transition-state theory on ωB97M-V//r²SCAN+rVV10 (no better than guessing on published processes) predicts that the initial uptake of bis(cyclopentadienyl)ruthenium with no inhibitor on Si(100)-(2×1), with one NH2 and one H on each dimer, and every NH2 on the same side of the row versus amorphous SiO2 with 4.1 OH per nm² (10 Pa precursor partial pressure) (remark: r2SCAN+rVV10 missed its lab check on sticking probabilities; first steps on ideal surfaces, not a film's selectivity; one patch of a glass that a learned potential made; the slab has a lower form; this approach missed its lab check on selectivity; uptake on nitrided Si may be too high) has a log10 of the uptake rate on nitrided Si over that on SiO$_2$ at 150 °C of -9.3, a log10 of the uptake rate on nitrided Si over that on SiO$_2$ at 250 °C of -8.2 and a log10 of the uptake rate on nitrided Si over that on SiO$_2$ at 350 °C of -7.3.